Simulation summary

Q: What does r2SCAN meta-GGA give for FeGeSi in #65?
A: The magnetic moment is 0.42 μB/atom.

Q: What does PET-MAD-S 1.6 (machine-learned potential) give for Zn2SSe in P63mc?
A: The volume per atom is 21.1 Å^3/atom.

Task: estimate the DFT (PBE) result for ordered Zr0.25Hf0.75Si in #6 ((001)-plane biaxial strain: -2.4%).
Answer: average DOS within approximately ±0.2 eV of the Fermi level 0.243 states/eV per atom, strain energy per atom 18.14 meV per atom and ⟨σ∥⟩ (tension positive) -7.065 GPa

Q: What does DFT-LDA give for the nickel oxide NiO2 in #227 ((001) in-plane biaxial strain of -3%, no out-of-plane cell relaxation)?
A: The calculated energy gap is 1.01 eV.